Computed values

Re segregant at the N-terminated Cu(111)/WC-type TaN(0001) coincidence interface (ground-state solute site, one solute per 0.66 nm² of interface, lattice-matched at 4:3 surface cells with a 30° twist, TaN strained by -0.6% and -0.6%) was studied in DFT (r2SCAN) (remark: an idealized interface, with no sites tried inside the TaN), where its shortest Re-N distance from the solute equals 1.98 Å, its shortest Re-Cu distance from the solute equals 2.53 Å, its Bader charge of the Re solute equals 0.78 e, its Hirshfeld magnetic moment of the Re solute equals 0.00 μB and its Voronoi volume of the Re solute equals 11.0 Å³.